Simulation summary

a 5-atom Cu cluster on Si(100)-(2×1), with one Cl on each dimer atom, lowest form found, unreacted with the surface by PBEsol (remark: the same calculation in r2SCAN+rVV10 missed its lab check; an atom lies within the surface; includes the cost of raising sunken adatoms to the surface; rests on an intact structure that is metastable against reacting with the surface) -> binding energy per atom against isolated adatoms (positive if bound) 0.37 eV, energy to detach one atom as an isolated adatom 0.48 eV
2-atom W nanocluster on the (101) face of α-cristobalite SiO2 carrying 2.4 Me3SiO groups/nm² and 2.4 OH groups/nm², lowest-energy isomer identified, without surface reaction by PBEsol (remark: the same calculation in r2SCAN+rVV10 missed its lab check; may include a change of the surface itself; an atom lies within the surface; rests on an intact structure that is metastable against reacting with the surface) -> binding energy per atom against isolated adatoms (positive if bound) 2.98 eV, energy to detach one atom as an isolated adatom 5.97 eV, energy per atom relative to the bulk metal 5.80 eV, binding energy per atom against free atoms (positive if bound) 3.34 eV
cluster of 3 Ta atoms on the bare TaC(100) surface, lowest-energy isomer identified, without surface reaction by RPBE (remark: the same calculation in r2SCAN+rVV10 missed its lab check; the intact adatom is only metastable; rests on an intact structure that is metastable against reacting with the surface) -> binding energy per atom against isolated adatoms (positive if bound) 1.19 eV, energy to detach one atom as an isolated adatom 1.62 eV
cluster of 4 Zn atoms on pristine, unpassivated wurtzite ZnO(10-10), lowest-energy isomer identified, without surface reaction by HSE06+D3(BJ)//r2SCAN+rVV10 (remark: the same calculation in r2SCAN+rVV10 missed its lab check) -> binding energy per atom against isolated adatoms (positive if bound) 0.01 eV, binding energy per atom against free atoms (positive if bound) 0.94 eV, energy to split into adsorbed clusters of 2 and 2 atoms 0.29 eV
a 6-atom Ta cluster on bare rutile TiO2(110), lowest form found, unreacted with the surface by r2SCAN+rVV10 (remark: this method missed its lab check; rests on an intact structure that is metastable against reacting with the surface; depends on the slab's thickness) -> binding energy per atom against isolated adatoms (positive if bound) 1.21 eV, energy to detach one atom as an isolated adatom 0.84 eV, energy per atom relative to the bulk metal 1.59 eV, binding energy per atom against free atoms (positive if bound) 6.72 eV, energy to split into adsorbed clusters of 4 and 2 atoms 0.62 eV, energy to split into adsorbed clusters of 3 and 3 atoms 2.84 eV
Bi5 on S-deficient monolayer MoS2 (freestanding, one S vacancy per 16 top S sites), lowest-energy isomer identified, without surface reaction by PBEsol (remark: the same calculation in r2SCAN+rVV10 missed its lab check; each separated part has a vacancy of its own) -> binding energy per atom against isolated adatoms (positive if bound) -0.69 eV, energy to detach one atom as an isolated adatom -0.55 eV, energy to split into adsorbed clusters of 3 and 2 atoms 1.37 eV
Bi_6 cluster on the clean distorted cubic TaN(100) surface, lowest-energy isomer identified, without surface reaction by RPBE (remark: the same calculation in r2SCAN+rVV10 missed its lab check; a larger cell may hold a lower, longer shape; a soft, vacancy-free slab, unlike the real crystal) -> binding energy per atom against isolated adatoms (positive if bound) 0.38 eV, energy to detach one atom as an isolated adatom 0.46 eV
6-atom Bi cluster on the β-Si3N4(10-10) surface with NH2 and NH groups at 4.5 and 4.5 per nm², respectively, lowest-energy isomer identified, without surface reaction by PBEsol (remark: the same calculation in r2SCAN+rVV10 missed its lab check) -> binding energy per atom against isolated adatoms (positive if bound) 2.29 eV, energy to detach one atom as an isolated adatom 2.86 eV, binding energy per atom against free atoms (positive if bound) 2.43 eV, energy to split into adsorbed clusters of 4 and 2 atoms 1.07 eV, energy to split into adsorbed clusters of 3 and 3 atoms 1.81 eV
a 4-atom Mg cluster on bare InP(110), lowest form found, unreacted with the surface by r2SCAN+rVV10 (remark: this method missed its lab check; the intact adatom is only metastable; a much lower form may have been missed; rests on an intact structure that is metastable against reacting with the surface; the flat form isn't level) -> binding energy per atom against isolated adatoms (positive if bound) -0.19 eV